GB diffusion of Cl in the Σ5 (210)[001] symmetric tilt GB of fcc Ir | RPBE (remark: the same calculation in r2SCAN missed its lab check) | migration barrier of the pair of substitutional Cl and a vacancy on Ir sites (along [001]): 2.07 eV | migration barrier of the pair of substitutional Cl and a vacancy on Ir sites (along [1-20]): 2.46 eV | migration barrier of the Cl interstitial or interstitialcy (along [001]): 0.68 eV | migration barrier of the Cl interstitial or interstitialcy (along [1-20]): 1.30 eV